First-principles data

| Compound | Space group | Case | expt. | Method | Remark | Result |
|---|---|---|---|---|---|---|
| Zr3Nb2Ga3 | P63/mcm, no. 193 | Sn at the Ga position, 1 in every 12 substituted | - | PBEsol | - | lattice constant a 7.957 Å; lattice constant c 5.418 Å; mean distance from the doped site to its 11 nearest neighbours 2.935 Å; change in volume per atom 1.251 % |
| ordered Sn0.75Si0.25O2 | Cmmm, no. 65 | N at the O position (next to 1 Si and 2 Sn), 1 in every 16 substituted | - | PBE | - | lattice constant a 6.633 Å; lattice constant b 6.650 Å; lattice constant c 6.238 Å; mean distance from the doped site to its 3 nearest neighbours 2.036 Å; change in volume per atom 0.967 % |
| ordered Sn0.5Ge0.25Si0.25O2 | Cmmm, no. 65 | Al at the Sn position, 1 in every 4 substituted | - | r2SCAN | - | lattice constant a 6.279 Å; lattice constant b 6.446 Å; lattice constant c 5.898 Å; mean distance from the doped site to its 6 nearest neighbours 1.926 Å; change in volume per atom -3.326 % |
| NbSbI | P-6m2, no. 187 | Te at the I position, 25% Te doping | - | rev-vdW-DF2 | - | lattice constant a 3.475 Å; lattice constant c 14.66 Å; mean distance from the doped site to its 3 nearest neighbours 2.762 Å; change in volume per atom 0.433 % |
| Co3Cu3Sn2 | Pmm2 | - | - | PBEsol | - | lattice constant a 4.239 Å; lattice constant b 5.316 Å; lattice constant c 4.594 Å; density 9.700 g/cm³; mean distance to the nearest neighbour 2.531 Å; mean distance from Cu to its 12 nearest neighbours 2.636 Å |
| tetragonal Ba-122 | - | - | a = 3.962, c = 13.017 Å (ThCr2Si2 type, 298 K) | PBE | doubtful | lattice constant a 3.968 Å; lattice constant c 12.64 Å |
| B2 RuAl | Pm-3m | Ag substituting for Ru, 1 in 16 | - | r2SCAN | - | lattice constant a 2.991 Å; mean distance from the doped site to its 8 nearest neighbours 2.682 Å; change in volume per atom 0.821 % |
| VW2NbO8 | Pmmm | - | - | r2SCAN | doubtful | lattice constant a 2.772 Å; lattice constant b 6.848 Å; lattice constant c 6.940 Å; density 8.060 g/cm³; mean distance to the nearest neighbour 1.970 Å; mean distance from W to its 6 nearest neighbours 2.001 Å |
| ordered Mg0.8Cd0.2S | Cm, no. 8 | - | - | PBE | - | lattice constant a 7.034 Å; lattice constant b 4.061 Å; lattice constant c 16.73 Å |
| Th2CeO6 | Immm, no. 71 | - | - | PBEsol | - | lattice constant a 3.897 Å; lattice constant b 5.506 Å; lattice constant c 11.67 Å |
| SnGeSi | Cm, no. 8 | - | - | PBEsol | - | lattice constant a 13.71 Å; lattice constant b 4.156 Å; lattice constant c 5.891 Å; density 4.796 g/cm³; mean distance to the nearest neighbour 2.456 Å; β of the conventional cell 115.1 ° |
| Zr3Ta4C7 | C2/m, no. 12 | P at the C position (next to 6 Ta), 14.3% P doping | - | r2SCAN | - | lattice constant a 14.39 Å; lattice constant b 3.271 Å; lattice constant c 8.093 Å; mean distance from the doped site to its 6 nearest neighbours 2.489 Å; change in volume per atom 6.266 % |